{"compound": "monoclinic BeHg2F6", "space_group": "C2/c", "method": "r2SCAN+rVV10", "electron effective mass for density of states calculations [m_0]": 0.40, "electron effective mass in the lightest direction [m_0]": 0.39, "maximum directional electron effective mass [m_0]": 0.44, "energy separation to the next conduction band at the CBM [eV]": 2.76, "DOS effective mass m_d* for holes [m_0]": 8.17, "smallest principal effective mass of holes [m_0]": 5.34}